Calculated properties

We ran DFT-HSE06 on a Be vacancy defect (VBe) in tetragonal BeZnSn₂As₄ [I4̄] (remark: further charges may be stable) and found that its E(+/0) - E_VBM is 0.16 eV, its E_CBM - E(+/0) is 0.99 eV, its E(0/2-) - E_VBM is 0.35 eV and its E_CBM - E(0/2-) is 0.80 eV.
When orthorhombic K₃CoO₂ [Pnma] is calculated with DFT-r2SCAN, the mean net atomic charge of K from Bader analysis is 0.78 e, the mean net atomic charge of Co from Bader analysis is 0.30 e and the mean net atomic charge of O from Bader analysis is -1.33 e.
When monoclinic IrBiSb [P2₁/c] is calculated with DFT-r2SCAN, the Ir-site Vzz is 11.8 ×10²¹ V/m², the asymmetry parameter η of the Ir EFG tensor is 0.47, the modulus of the iridium nuclear quadrupole coupling e²Qq/h is 232 MHz and the max. NQR freq. (Ir) is 120 MHz.
When holes in β-HgS [F4̄3m] is calculated with HSE06 with spin–orbit coupling, the (S²σ/τ)_max at room temperature is 12 ×10¹⁰ W/(m K² s), the (S²σ/τ)_max at T = 600 K is 35 ×10¹⁰ W/(m K² s) and the (S²σ/τ)_max at T = 900 K is 65 ×10¹⁰ W/(m K² s).
When the 193Ir Mössbauer spectrum of tetragonal MgIrGa [I4mm] is calculated with DFT-r2SCAN, the nuclear quadrupole splitting of Ir is -2.42 mm/s, the Ir-site Vzz is -15.7 ×10²¹ V/m² and the asymmetry parameter η of the Ir EFG tensor is 0.00.
We ran DFT-HSE06 on P on S's site in marcasite FeS2 [Pnnm] and found that its E(0/-) - E_VBM is 0.99 eV and its E_CBM - E(0/-) is 1.25 eV.
We ran r2SCAN+rVV10 on trigonal ordered Mg₀.₅Hg₀.₅Se [P3m1] and found that its Hg-site Vzz is -24.1 ×10²¹ V/m² and its asymmetry parameter η of the Hg EFG tensor is 0.00.
We ran DFT-r2SCAN on orthorhombic La₁₄YMg [Amm2] and found that its asymmetry parameter η of the Y EFG tensor is 0.08 and its asymmetry parameter η of the Mg EFG tensor is 0.22.
We ran DD-RSH-CAM on a Ge vacancy defect (VGe) in rhombohedral InGeSe [R3̄m] and found that its E(0/-) - E_VBM is 0.27 eV, its E_CBM - E(0/-) is 0.67 eV, its E(-/2-) - E_VBM is 0.53 eV and its E_CBM - E(-/2-) is 0.41 eV.
We ran DFT-r2SCAN on monoclinic HgCrIrO₆ [C2] and found that its Ir-site Vzz is 7.78 ×10²¹ V/m², its asymmetry parameter η of the Ir EFG tensor is 0.98, its modulus of the iridium nuclear quadrupole coupling e²Qq/h is 153 MHz and its max. NQR freq. (Ir) is 88.1 MHz.
We ran r2SCAN+rVV10 on monoclinic ZnIn₂Te₂Se₂ [C2] and found that its square root of the per-axis mean-square displacement (MSD) of Zn at 298 K is 0.130 Å, its square root of the per-axis mean-square displacement (MSD) of In at 298 K is 0.123 Å, its square root of the per-axis mean-square displacement (MSD) of Te at 298 K is 0.117 Å and its square root of the per-axis mean-square displacement (MSD) of Se at 298 K is 0.120 Å.
We ran r2SCAN with HSE06 band edges on a Tb substitutional on Ge in α-quartz germanium dioxide [P3₁21, trigonal] (in the growth limit that most favours this defect) (remark: further charges may be stable) and found that its defect formation energy E^f for a mid-gap Fermi level is 3.44 eV.
When electrons in Ru4Al3B2 [P4/mmm] is calculated with r2SCAN with spin–orbit coupling (remark: The undoped crystal's own electrons and holes change the coefficient by 10 μV/K or more up to 10²¹ per cm³ at 300 K, up to 10²¹ at 600 K and up to 10²¹ at 900 K, and the second set's often at heavier doping and lower temperature too. Those values, of which some even have their sign reversed, hang on the overlap, and on giving electrons and holes the same relaxation time. r2SCAN can close a real gap. HSE06 gives these bands no gap), the Seebeck coefficient at room temperature and a carrier concentration of 1e+18 cm⁻³ is 1 μV/K, the Seebeck coefficient at room temperature and a carrier concentration of 1e+19 cm⁻³ is 1 μV/K, the Seebeck coefficient at room temperature and a carrier concentration of 1e+20 cm⁻³ is 1 μV/K and the Seebeck coefficient at room temperature and a carrier concentration of 1e+21 cm⁻³ is 3 μV/K.
When tetragonal MgGaAlO₄ [P4₁22] is calculated with DFT-r2SCAN, the effective mass of the hole polaron is 10 m_e.
We ran r2SCAN+U+rVV10 on NaMnIBr2 [P21/m] and found that its effective mass of electrons along the crystallographic b axis is 0.61 m_e.
When the 193Ir Mössbauer spectrum of orthorhombic Ni₂Ir [Cmcm] is calculated with DFT-r2SCAN, the nuclear quadrupole splitting of Ir is 0.30 mm/s, the Ir-site Vzz is 1.71 ×10²¹ V/m² and the asymmetry parameter η of the Ir EFG tensor is 0.98.
When CuZn(OH)3Cl [P21/m] (at 300 K) is calculated with r2SCAN+rVV10, the median phonon group velocity (heat-carrying modes, κ_max direction) is 2.3 km/s and the median heat-carrier lifetime in the most thermally conductive direction is 7.0 ps.
When rhombohedral VS₂ [R3̄m] is calculated with DFT-r2SCAN, the Curie temperature is 334 K, the mean-field ordering temperature is 536 K, the Weiss temperature is 536 K, the stiffness constant D in the magnon dispersion E = Dq² is 559 meV Å² and the exchange constant A is 4.1 pJ/m.
When tetragonal Ta₃Ni₄ [I4/mmm] is calculated with DFT-r2SCAN, the first (lowest) plasmon energy is 16.90 eV and the hyperbolic window width is 0.00 eV.
We ran DFT-r2SCAN on non-crystalline Co-B-Hf-P (22 at.% B, 12 at.% Hf and 10 at.% P, balance Co) (remark: a learned potential made the glass; the density missed its lab check) and found that its mean coordination by solid-angle shells is 11.420 and its mean bond length by solid-angle shells is 2.456 Å.
We ran DFT-r2SCAN on monoclinic Ba₄RhBi [C2/c] and found that its Rh-site Vzz is 6.21 ×10²¹ V/m², its asymmetry parameter η of the Rh EFG tensor is 0.15, its Bi-site Vzz is 16.0 ×10²¹ V/m², its asymmetry parameter η of the Bi EFG tensor is 0.62, its modulus of the bismuth nuclear quadrupole coupling e²Qq/h is 164 MHz and its max. NQR freq. (Bi) is 26.4 MHz.
When the Cu 2p core level of orthorhombic Ba₂CuO₃ [Immm] (reference: copper, in space group 225) is calculated with DFT-r2SCAN (remark: Divalent Cu's line probably comes out about 2 eV too low, so even the shift's sign may be wrong), the core-level binding energy referenced to the VBM is 931.94 eV, the binding energy shift ΔEB is -0.76 eV and the core-level shift due to final-state effects is -0.88 eV.
We ran DFT-r2SCAN on the 193Ir Mössbauer spectrum of orthorhombic Y₃MgIr₂PdZn₂ [Amm2] and found that its nuclear quadrupole splitting of Ir is 3.19 mm/s, its Ir-site Vzz is 20.1 ×10²¹ V/m² and its asymmetry parameter η of the Ir EFG tensor is 0.42.
When the 197Au Mössbauer spectrum of AgAu3S2 [R-3m] is calculated with r2SCAN+rVV10, the nuclear quadrupole splitting of Au is -5.02 mm/s, the Au-site Vzz is -47.3 ×10²¹ V/m² and the asymmetry parameter η of the Au EFG tensor is 0.04.